According to DFT (LDA), the (11-20) face of InAl3BAs5 in R3m (film thickness 7.9 Å) (remark: doubtful: it includes the strain energy of another functional's geometry) has a surface energy of 0.6 J/m^2.
At the DFT-PBEsol level, Ta2Nb5 in I4/mmm shows a density of states N(E) averaged over approximately E_F ± 0.2 eV of 1.478 states/eV per atom, a Voigt–Reuss–Hill shear modulus of 37.07 GPa, an E_VRH of 104.4 GPa, a C11 of 270.8 GPa, a C12 of 147.0 GPa and a C13 of 148.6 GPa.
At the DFT (LDA) level, TaMoW2Se8 in Pmm2 (remark: doubtful: it includes the strain energy of another functional's geometry) shows a formation energy from the elements of -0.7 eV per atom.
According to HSEsol, the (10-10) face of YNi2Ge in P63/mmc (film thickness 7.0 Å) has a calculated energy band gap of 0.0 eV.
According to DFT (r2SCAN), a neutral Vac_Fe center in Sc2Fe3Ir in R-3m (supercell size: 24 atoms, reference: pure elements) has an energy of formation of 2.6 eV.
According to DFT-PBEsol, Sr2Ag2Ge in C2/c has a bulk modulus K of 47 GPa.
According to DFT-PBEsol, the (11-20) face of LiAgC2 in P-6m2 (film thickness 5.6 Å) has an ionisation energy of 5.9 eV.
At the DFT (r2SCAN) level, the (10-10) surface of HfMoAs in P-62m (18.3 Å film) shows a mean nearest-neighbor separation of 2.627 Å, a film thickness measured between the outermost atomic centers of 16.73 Å and a minimum interatomic distance of 2.491 Å.
According to DFT (r2SCAN), InAl3P2Sb2 in C2 has a formation energy from the elements of -0.4 eV per atom.
According to DFT-PBEsol, a neutral Mo_Co center (next to 10 Co and 2 Mo) in MoCo8 in I4/mmm (cell size N_atoms = 27) has a density of states N(E) averaged over approximately E_F ± 0.4 eV of 1.343 states/eV per atom, a spin polarization near E_F of -31.03 %, a net spin magnetic moment per cell of 22.68 μB and a maximum site-projected spin moment of 1.307 μB.
At the DFT-PBEsol level, a (110) film of ZrTiO4 (about 7 Å thick ({100} on the underlying tetragonal axes), with S for the outermost O) shows a mean nearest-neighbor separation of 2.030 Å, a thickness t measured between outermost atomic centres of 7.998 Å and a nearest-neighbor distance between a substituted site and the rest of the film of 2.264 Å.
At the DFT (r2SCAN) level, TaSi3Ge4 in P-43m shows a crystal density of 5.102 g/cm^3, a mean nearest-neighbor separation of 2.439 Å, a lattice parameter a of 5.655 Å, an average distance d_avg from Si to the 4 nearest atoms of 2.428 Å and an average distance d_avg from Ta to the 4 nearest atoms of 2.514 Å.
At the DFT (LDA) level, a neutral Vac_Si center (site 2 of 2) in NpSi3 in P4/mmm (supercell of 32 atoms, under neptunium-rich conditions) shows an energy of formation of 1.7 eV.
At the hybrid DFT (HSE06) level, a neutral N interstitial in Ca2Ni3CuSi2 in P3m1 (32-atom cell) shows a density of states N(E) averaged over approximately E_F ± 0.4 eV of 0.344 states/eV per atom.
According to DFT-PBEsol, the (11-20) face of Mn2Co2SiGe in P-6m2 (film thickness 6.0 Å) has a net magnetic moment μ of 1.1 μ_B/atom.
According to hybrid DFT (HSE06), the (110) surface of Rh4Cu in I4/m (4.2 Å film) (remark: doubtful: it includes the strain energy of another functional's geometry) has a surface energy of 2.7 J/m^2.
At the hybrid DFT (HSE06) level, GdCd3 in P63/mmc shows a density of states N(E) averaged over approximately E_F ± 0.2 eV of 0.437 states/eV per atom, a spin polarization near E_F of -13.22 % and a maximum site-projected spin moment of 7.235 μB.
According to DFT (r2SCAN), a slab cut parallel to the (100) plane of RhCo2Pt (t ≈ 7 Å, outermost Co atoms replaced with Ni) has a net magnetic moment μ of 1.1 μ_B/atom.
At the HISS level, CrPdP in P-62m shows a density of states N(E) averaged over approximately E_F ± 0.2 eV of 0.133 states/eV per atom, a spin polarization near E_F of -11.52 % and a maximum site-projected spin moment of 3.615 μB.
At the SevenNet-l3i5 (machine-learned potential) level, a neutral Vac_O center (next to 2 Al, 1 Cu and 1 In) in Cu2InAlO4 in Pmma (supercell size: 32 atoms, reference: pure elements) shows an energy of formation of 3.9 eV.
At the BEEF-vdW level, MgCdRh8Zn4Ge2 in I4/mmm (remark: doubtful: it includes the strain energy of another functional's geometry) shows a formation energy from the elements of -0.4 eV per atom.
According to DFT-PBEsol, a Re_Ru center in Ca2LaRuO6 in R-3 (1/4 substitution) (remark: doubtful: two programs disagree under PBEsol) has a substitutional energy of -2.2 eV.
According to r²SCAN+SOC, the (110) face of LaYAgCu in P4mm (film thickness 10.0 Å) has a density of states N(E) averaged over approximately E_F ± 0.2 eV of 0.871 states/eV per atom.
At the r²SCAN+rVV10 level, the (010) surface of MnVSb2O8 in Cmmm (9.8 Å film) shows a net magnetic moment μ of 0.5 μ_B/atom.